First-principles data

| Formula | System | Theory | Remark | Result |
|---|---|---|---|---|
| amorphous gallium-zinc oxide (1:2 Ga:Zn) | O atom (bonded to 3 Zn; 2.69 Å from the defect) at an O vacancy holding one H (charge +1; as H on metal; the missing O was bonded to 1 Ga and 3 Zn; nearest metals Ga at 1.8 Å, Zn at 1.9 Å, Zn at 2.4 Å, Zn at 3.0 Å and Zn at 3.2 Å) | r2SCAN meta-GGA | not checked against measurements; a learned potential made the glass; without the cell's charged background, about 0.2 eV higher per unit of positive charge; with the core hole its sign may differ | initial-state O 1s binding-energy shift (relative to its element's mean in the defect-free film) -0.53 eV; initial-state O 1s binding-energy shift (relative to the same atom without the defect) 0.00 eV |
| F on O's site in amorphous In-Ga-Zn oxide (In:Ga:Zn = 5:1:6) | at an O site originally bonded to Zn at 2.02 Å, In at 2.14 Å, Zn at 2.24 Å, In at 2.36 Å, Fermi level at the conduction band minimum, against ½F2 and ½O2 | HSE06 (relaxed in HSE06) | a learned potential made the glass; not checked against measurements; one site in one model | formation energy (charge +1) -1.56 eV |
| I_S in free-standing monolayer 2H-MoS2 | - | r²SCAN+rVV10 with spin–orbit coupling | such values missed their lab check | transition level above valence band (+1/0) 1.03 eV; transition level below conduction band (+1/0) 0.70 eV; transition level relative to the vacuum level (+1/0) -5.09 eV; transition level above valence band (0/-1) 1.89 eV; transition level below conduction band (0/-1) -0.16 eV; transition level relative to the vacuum level (0/-1) -4.23 eV |
| corundum (Al2O3) | defect pair of a nitrogen-on-oxygen substitution and a nitrogen-on-oxygen substitution, charge +1, spin 1/2, about C1 symmetry, nucleus: O with 4 Al at 1.85 to 2.00 Å, 2.68 Å from the atom with the most spin | HSE06 hybrid DFT | - | isotropic ¹⁷O hyperfine coupling a -8.92 MHz; axial ¹⁷O hyperfine coupling b (A∥ = a + 2b) -4.17 MHz; quadrupole coupling eQVzz/h of ¹⁷O 2.30 MHz; field-gradient asymmetry η 0.33; net spin on the atom (in its Voronoi cell) 0.023 electrons; net s spin on the atom (in its PAW sphere) 0.001 electrons |